First-principles data

## Si(100)-(2×1), with one Cl on each dimer atom, etch step (*Si)2(*SiCl)Si• + NF3(g) → (*Si)2(*SiCl)SiF + NF2(g) (the dangling bond taking F from NF3), 1.18 nm² cell
transition-state theory on RPBE//r2SCAN+rVV10 results
remark: r2SCAN+rVV10 missed its lab check on barriers; semilocal DFT tends to lower or remove radicals' barriers
log10 of the elementary-step rate per free surface site in s⁻¹ from the gas at p = 1 Torr and T = 25 °C: -0.7
log10 of the elementary-step rate per free surface site in s⁻¹ from the gas at p = 1 Torr and T = 250 °C: 0.8
log10 of the elementary-step rate per free surface site in s⁻¹ from the gas at p = 1 Torr and T = 600 °C: 1.9